Calculated properties

Ba2MgIrO6 (Fm-3m), at 5 GPa by GGA-PBE (remark: not the ground state) => DOS near EF (about ±0.2 eV) 0.373 states/eV per atom, spin polarization around the Fermi energy 22.15 %, max. atomic spin moment ms 1.252 Bohr magnetons
NbMoAs4 (Cm), +2.4% uniaxial strain along [010] by RPBE+SOC => DOS near EF (about ±0.2 eV) 0.492 states/eV per atom
NbWCP (No. 51) by SCAN => DOS near EF (about ±0.2 eV) 0.466 states/eV per atom
half-Heusler NiMnSb by GGA-PBEsol => DOS near EF (about ±0.2 eV) 0.246 states/eV per atom, Fermi velocity averaged over the Fermi surface 8.121 10⁵ m/s, spin polarization around the Fermi energy 94.93 %, max. atomic spin moment ms 3.528 Bohr magnetons; vs expt.: ordered moment = 3.85 μB (half-Heusler, for Mn, spin moment only, XMCD sum rules)
WMoCo6 (P-6m2) by GGA-PBEsol => DOS near EF (about ±0.2 eV) 0.901 states/eV per atom, spin polarization around the Fermi energy -1.59 %, max. atomic spin moment ms 0.246 Bohr magnetons
rocksalt HfN by r²SCAN => DOS near EF (about ±0.2 eV) 0.291 states/eV per atom, Fermi velocity averaged over the Fermi surface 11.26 10⁵ m/s
PtAg (No. 123) by DFT-LDA => DOS near EF (about ±0.2 eV) 0.639 states/eV per atom
PtPdNi2 (C2/m), +2% uniaxial strain along [100], other dimensions held by GGA-PBEsol => DOS near EF (about ±0.2 eV) 1.551 states/eV per atom, Fermi velocity averaged over the Fermi surface 2.541 10⁵ m/s, spin polarization around the Fermi energy -69.72 %, max. atomic spin moment ms 0.791 Bohr magnetons, energy relative to the unstrained structure 5.888 meV per atom, stress along the uniaxial loading direction (positive for tension) 7.122 GPa
Hf2P (No. 189), at the lattice parameters of Ti2P by GGA-PBEsol => DOS near EF (about ±0.2 eV) 0.479 states/eV per atom
RuNi2Si6 (No. 164), (0001) in-plane biaxial strain of +0.8% by DFT-LDA => DOS near EF (about ±0.2 eV) 0.263 states/eV per atom
PbSiGe6 (Amm2), +1.6% uniaxial strain along [010], other dimensions held by GGA-PBEsol (remark: doubtful: the k-mesh, or the interpolation on it, may be too coarse) => DOS near EF (about ±0.2 eV) 0.084 states/eV per atom
Sn4SiGe5 (R3m) by rSCAN => DOS near EF (about ±0.2 eV) 0.079 states/eV per atom
MgPt (No. 198), (001) in-plane biaxial strain of -1.5% by SCAN => DOS near EF (about ±0.2 eV) 0.373 states/eV per atom
KScNb2O6 (P4/mmm) by TPSS => DOS near EF (about ±0.2 eV) 0.491 states/eV per atom
ordered Ta0.5Nb0.5 (No. 11) by vdW-DF => DOS near EF (about ±0.2 eV) 1.458 states/eV per atom, Fermi velocity averaged over the Fermi surface 3.967 10⁵ m/s
1T-PdTe2, under an applied pressure of 3 GPa by PW91 => DOS near EF (about ±0.2 eV) 0.512 states/eV per atom
SnSe2 (No. 194) by optB88-vdW => DOS near EF (about ±0.2 eV) 0.478 states/eV per atom, ΔE vs. 1T structure 195.6 meV per atom
TaGe2 (P6222), +1% uniaxial strain along [0001] by WC => DOS near EF (about ±0.2 eV) 0.373 states/eV per atom
FeRhGe (No. 189), shear strain of +6.75% between the [11-20] and [1-100] directions by LAK => DOS near EF (about ±0.2 eV) 0.478 states/eV per atom, spin polarization around the Fermi energy -63.57 %, max. atomic spin moment ms 3.159 Bohr magnetons
Hf2MoCN2 (No. 156), (0001) in-plane biaxial strain of -1.5% by revPBE => DOS near EF (about ±0.2 eV) 0.345 states/eV per atom
ZrNbCN (No. 160) by GGA-PBEsol => DOS near EF (about ±0.2 eV) 0.326 states/eV per atom, Fermi velocity averaged over the Fermi surface 6.800 10⁵ m/s
ScNiZn (No. 63) by GGA-PBEsol => DOS near EF (about ±0.2 eV) 0.603 states/eV per atom, G_Hill 54.58 GPa, Young's modulus E in the Hill approximation 141.8 GPa, Hill-averaged Poisson ratio 0.299, isotropic aggregate VP 5.513 km s⁻¹, aggregate shear-wave velocity VS 2.953 km s⁻¹
In5Sn (No. 155), (0001) in-plane biaxial strain of -2% by GGA-PBEsol (remark: doubtful: the k-mesh, or the interpolation on it, may be too coarse) => DOS near EF (about ±0.2 eV) 0.524 states/eV per atom
WReS3Te (No. 156) by DFT-LDA => DOS near EF (about ±0.2 eV) 0.471 states/eV per atom, max. atomic spin moment ms 0.000 Bohr magnetons